First-principles data

K2LaBiTe4 in P2/m was studied in a calculation of effective masses (r²SCAN on HSE06's structure, without spin-orbit coupling), where its lightest principal electron mass equals 0.16 m_e, its m*e along the heaviest axis equals 0.88 m_e, its m*_DOS,e equals 0.58 m_e, its CB to CB+1 separation ΔE at the CBM k-point equals 0.88 eV, its minimum energy separation to the next conduction band for states near the CBM equals 0.63 eV and its absolute CBM offset between spin channels equals 0.00 eV.
Ca2CdP2 in Cmc21 was studied in a calculation of effective masses (r²SCAN on HSE06's structure, without spin-orbit coupling), where its lightest principal electron mass equals 0.20 m_e, its m*e along the heaviest axis equals 1.31 m_e, its m*_DOS,e equals 0.78 m_e, its CB to CB+1 separation ΔE at the CBM k-point equals 1.01 eV, its minimum energy separation to the next conduction band for states near the CBM equals 0.00 eV and its ⟨mh*⟩ equals 0.51 m_e.
Within r²SCAN+rVV10, Bi4Th3O8S4 in I4/mmm is found to have a lightest principal electron mass of 0.16 m_e, a m*_DOS,e of 1.10 m_e, a CB to CB+1 separation ΔE at the CBM k-point of 0.13 eV, a minimum energy separation to the next conduction band for states near the CBM of 0.00 eV, a smallest principal effective mass of holes of 0.13 m_e and a m*_DOS,h of 1.01 m_e.
CuNbS3 in Pnma was studied in r²SCAN+rVV10, where its lightest principal electron mass equals 0.90 m_e, its m*e along the heaviest axis equals 4.56 m_e, its m*_DOS,e equals 2.72 m_e, its CB to CB+1 separation ΔE at the CBM k-point equals 0.00 eV, its minimum energy separation to the next conduction band for states near the CBM equals 0.00 eV and its smallest principal effective mass of holes equals 0.60 m_e.
Within r2SCAN, NaCr5Se8 in C2/m is found to have a lightest principal electron mass of 0.66 m_e, a m*e along the heaviest axis of 2.16 m_e, a m*_DOS,e of 1.30 m_e, a CB to CB+1 separation ΔE at the CBM k-point of 0.51 eV, a minimum energy separation to the next conduction band for states near the CBM of 0.11 eV and a smallest principal effective mass of holes of 0.75 m_e.
Within a calculation of effective masses (r²SCAN on HSE06's structure, without spin-orbit coupling), ZnBeSe2 in I-42d is found to have a lightest principal electron mass of 0.21 m_e, a m*e along the heaviest axis of 0.25 m_e, a m*_DOS,e of 0.21 m_e, a CB to CB+1 separation ΔE at the CBM k-point of 0.09 eV, a minimum energy separation to the next conduction band for states near the CBM of 0.02 eV and a ⟨mh*⟩ of 0.66 m_e.
LiGaS2 in I-42d was studied in r2SCAN, where its lightest principal electron mass equals 0.41 m_e, its m*e along the heaviest axis equals 0.43 m_e, its m*_DOS,e equals 0.39 m_e, its CB to CB+1 separation ΔE at the CBM k-point equals 0.35 eV, its minimum energy separation to the next conduction band for states near the CBM equals 0.33 eV and its smallest principal effective mass of holes equals 0.80 m_e.
Within r2SCAN, K2CuAuCl6 in P21/c is found to have a lightest principal electron mass of 0.25 m_e, a m*e along the heaviest axis of 5.23 m_e, a m*_DOS,e of 2.11 m_e, a CB to CB+1 separation ΔE at the CBM k-point of 0.06 eV, a minimum energy separation to the next conduction band for states near the CBM of 0.00 eV and an absolute CBM offset between spin channels of 0.00 eV.
Within r²SCAN+rVV10, AcOCl in P4/nmm is found to have a lightest principal electron mass of 0.45 m_e, a m*e along the heaviest axis of 0.75 m_e, a m*_DOS,e of 0.53 m_e, a CB to CB+1 separation ΔE at the CBM k-point of 0.96 eV, a minimum energy separation to the next conduction band for states near the CBM of 0.96 eV and a smallest principal effective mass of holes of 1.74 m_e.
HfTiS6 in Pm was studied in a calculation of effective masses (r²SCAN on HSE06+D3's structure, without spin-orbit coupling), where its lightest principal electron mass equals 0.39 m_e, its m*e along the heaviest axis equals 7.99 m_e, its m*_DOS,e equals 1.51 m_e, its CB to CB+1 separation ΔE at the CBM k-point equals 0.80 eV, its minimum energy separation to the next conduction band for states near the CBM equals 0.65 eV and its ⟨mh*⟩ equals 0.82 m_e.
Within r²SCAN+U, MnO in P63/mmc is found to have a lightest principal electron mass of 0.33 m_e, a m*e along the heaviest axis of 0.36 m_e, a m*_DOS,e of 0.35 m_e, a CB to CB+1 separation ΔE at the CBM k-point of 3.09 eV, a minimum energy separation to the next conduction band for states near the CBM of 2.97 eV and a smallest principal effective mass of holes of 0.70 m_e.